DFT results

GaSCl (P3m1, no. 156), (01-12) surface plane by r2SCAN+rVV10 -> specific surface energy 0.4 J/m2
K$_{5}$CuO$_{2}$(O$_{2}$) (Cc, no. 9), (31-2) surface plane by r2SCAN+U -> specific surface energy 0.4 J/m2
Ho$_{5}$Fe$_{18}$CoAs$_{12}$ (P-62m, no. 189), (10-10) surface plane by DFT (r2SCAN) -> specific surface energy 1.3 J/m2
Ba2MgF6 (P-3m1), (01-12) surface by DFT (r2SCAN) -> specific surface energy 0.6 J/m2
FeSbO2F2 (C2/c), (11-1) surface by r2SCAN+U -> specific surface energy 0.5 J/m2
Y$_{2}$Ge$_{2}$O$_{7}$ (C2/m, no. 12), (110) surface plane by r2SCAN+rVV10 -> specific surface energy 1.1 J/m2
Tm$_{3}$S$_{4}$ (C2/m, no. 12), (101) surface plane by DFT (r2SCAN) -> specific surface energy 0.5 J/m2
chalcopyrite BeSnAs$_{2}$, (110) surface plane by DFT (r2SCAN) -> specific surface energy 0.8 J/m2
Ti$_{5}$VC$_{4}$ (C2/m, no. 12), (100) surface plane by DFT (r2SCAN) -> specific surface energy 1.8 J/m2
Cs2ZnSnS4 (C2/c), (021) surface by r2SCAN+rVV10 -> specific surface energy 0.4 J/m2
Si11As4 (C2/m), (10-1) surface by DFT (r2SCAN) -> specific surface energy 1.0 J/m2
YInSiO4 (Pnma), (010) surface by DFT (r2SCAN) -> specific surface energy 0.4 J/m2